[HSE06] alpha-V2O5, (001) surface plane, terminated by O over V, from the bulk band edges: valence band maximum below the vacuum level = 9.64 eV
[r2SCAN] monoclinic NaSbS2 (C2/c), (001) surface, ending in NaSbS2 over NaSbS2, from the bulk band edges: valence band maximum below the vacuum level = 4.77 eV
[HSE06] BaZrO3 (I4/mcm), (001) surface, ending in BaO over ZrO2, from the bulk band edges: valence band maximum below the vacuum level = 4.62 eV
[r²SCAN+rVV10] Ag2Al2Te3S (C2), (11-1) surface, ending in AgAlTe over S, from the bulk band edges: valence band maximum below the vacuum level = 5.46 eV
[HSE06] CaSn2O5 (P-1, #2), (001) surface plane, terminated by O over O and Ca, from the bulk band edges: valence band maximum below the vacuum level = 8.04 eV
[HSE06] Ga3AlSb4 (P-43m, #215), (110) surface plane, terminated by GaAlSb2 over Ga2Sb2, from the bulk band edges: valence band maximum below the vacuum level = 4.90 eV
[r2SCAN] PtSnS (Pca21), (100) surface, ending in SnS over Pt, from the bulk band edges: valence band maximum below the vacuum level = 5.29 eV
[r²SCAN+rVV10] Ba2Sr3Sb4 (P21/c, #14), (100) surface plane, terminated by Sb over Ba, from the bulk band edges: valence band maximum below the vacuum level = 4.54 eV
[r2SCAN] ZrPN3 (C2/c), (110) surface, ending in N over Zr, from the bulk band edges: valence band maximum below the vacuum level = 5.94 eV
[r2SCAN] KIn3Cr2O8(OH)6 (R-3m, #166), (01-12) surface plane, terminated by O over 2 O, O and Cr, from the bulk band edges: valence band maximum below the vacuum level = 8.01 eV
[r2SCAN] BaAg2GeS4 (I-42m), (001) surface, ending in half a plane of Ag over 2 S, from the bulk band edges: valence band maximum below the vacuum level = 4.99 eV
[r²SCAN+U] MgW2O6 (Pmn21, #31), (100) surface plane, terminated by 2 O over 2 W, from the bulk band edges: valence band maximum below the vacuum level = 4.92 eV
[HSE06] GaGeO3 (P-31m, #162), (10-11) surface plane, terminated by O over Ga, from the bulk band edges: valence band maximum below the vacuum level = 7.32 eV
[r2SCAN] Mg3Ta2O8 (C2/c), (001) surface, ending in half a plane of Mg over 2 O, from the bulk band edges: valence band maximum below the vacuum level = 7.63 eV
[HSE06] NaEu(C2O4)(SO3)·3H2O (P-1, #2), (01-1) surface plane, terminated by half a plane of H over H, from the bulk band edges: valence band maximum below the vacuum level = 7.07 eV
[r2SCAN] double perovskite Ba2MgMoO6, (110) surface plane, terminated by 2 O over Ba2MgMoO2, from the bulk band edges: valence band maximum below the vacuum level = 6.13 eV
[HSE06] CuAs2 (P21/c, #14), (100) surface plane, terminated by Cu over As, from the bulk band edges: valence band maximum below the vacuum level = 4.54 eV
[r2SCAN] Cu2HfTe3 (C2/m, #12), (20-1) surface plane, terminated by Te over Te and Hf, from the bulk band edges: valence band maximum below the vacuum level = 4.49 eV
[r2SCAN] HfTeO5 (C2/c), (001) surface, ending in half a plane of Te over O, from the bulk band edges: valence band maximum below the vacuum level = 7.10 eV
[r2SCAN] La2SnO5 (Pnma, #62), (101) surface plane, terminated by SnO2 over LaO2, from the bulk band edges: valence band maximum below the vacuum level = 5.86 eV
[HSE06] rock-salt CsH (Fm-3m), (111) surface, ending in half a plane of Cs over H, from the bulk band edges: valence band maximum below the vacuum level = 2.35 eV
[r2SCAN] K2InCl5·H2O (Pnma), (100) surface, ending in 2 H over O, Cl and 2 Cl, from the bulk band edges: valence band maximum below the vacuum level = 7.24 eV
[HSE06] pyrite-type FeSe2, (111) surface plane, terminated by half a plane of Fe over Se, from the bulk band edges: valence band maximum below the vacuum level = 6.46 eV
[r²SCAN+rVV10] CuZn2GaTe4 (I-42m, #121), (001) surface plane, terminated by half a plane of Zn over 2 Te, from the bulk band edges: valence band maximum below the vacuum level = 4.77 eV
[HSE06] La2Zn2SbAsO2 (P4mm), (100) surface, ending in LaZnAsO over LaZnSbO, from the bulk band edges: valence band maximum below the vacuum level = 3.34 eV
[r²SCAN+rVV10] MgHg4Te5 (I-4m2), (001) surface, ending in half a plane of Hg over Te and Mg, from the bulk band edges: valence band maximum below the vacuum level = 5.17 eV
[HSE06] Er(OH)2Cl (P21/m), (10-1) surface, ending in O over H, from the bulk band edges (remark: 4f levels left out): valence band maximum below the vacuum level = 7.32 eV
[r2SCAN] SnSi2O6 (C2/c, #15), (110) surface plane, terminated by O over SnO, from the bulk band edges: valence band maximum below the vacuum level = 7.75 eV
[r²SCAN+rVV10] In3AlSb4 (I-42m), (110) surface, ending in InAlSb2 over Sb, from the bulk band edges: valence band maximum below the vacuum level = 4.84 eV
[HSE06] BaW2TeO9 (P21), (001) surface, ending in O over Te, from the bulk band edges: valence band maximum below the vacuum level = 8.74 eV
[HSE06] Hg3ZrS2Cl6 (P21/c, #14), (100) surface plane, terminated by SCl over 3 Hg, from the bulk band edges: valence band maximum below the vacuum level = 7.75 eV
[HSE06] Hf7ZrO16 (I-4m2, #119), (101) surface plane, terminated by 2 O over 2 O and Hf3Zr, from the bulk band edges: valence band maximum below the vacuum level = 8.23 eV